Computed values

Compound & Symmetry & measured & Method & Result \\
\hline
LaCuO$_{2}$ & P6$_{3}$/mmc & - & r2SCAN & mean linear thermal expansion at 300 K in the full quasi-harmonic approximation by r2SCAN 3.6 10⁻⁶/K; share of the positive part of the expansion at 300 K that modes with a negative Grüneisen parameter cancel, by r2SCAN 44 % \\
ScNi & Pm$\bar{3}$m & - & r2SCAN & mean linear thermal expansion at 300 K in the full quasi-harmonic approximation by r2SCAN 12.7 10⁻⁶/K; share of the positive part of the expansion at 300 K that modes with a negative Grüneisen parameter cancel, by r2SCAN 0.00 %; estimated high-temperature thermal pressure coefficient by r2SCAN 4.25 MPa/K \\
beryllium orthosilicate & Pmn2$_{1}$ & Be2SiO4 (phenacite, R-3): linear thermal expansion coefficient = 6.36 10⁻⁶/K (298 to 1273 K) & r2SCAN & mean linear thermal expansion at 300 K in the full quasi-harmonic approximation by r2SCAN 4.9 10⁻⁶/K; share of the positive part of the expansion at 300 K that modes with a negative Grüneisen parameter cancel, by r2SCAN 0.00 %; ratio of the lattice thermal conductivity to the linear expansion at 300 K in r2SCAN 14.50 MW/m \\
delafossite AuAlO$_{2}$ & R$\bar{3}$m & - & r2SCAN & mean linear thermal expansion at 300 K in the full quasi-harmonic approximation by r2SCAN 7.4 10⁻⁶/K; share of the positive part of the expansion at 300 K that modes with a negative Grüneisen parameter cancel, by r2SCAN 0.00 %; ratio of the lattice thermal conductivity to the linear expansion at 300 K in r2SCAN 5.39 MW/m \\